DFT results

We ran DFT (PBE) on B4P3N (P-43m) and found that its lattice parameter a is 4.339 Å. When Y2ScInN4 (P2/m) is calculated with DFT (PBEsol), the lattice parameter a is 5.743 Å, the b lattice parameter is 3.346 Å and the lattice parameter c is 5.817 Å.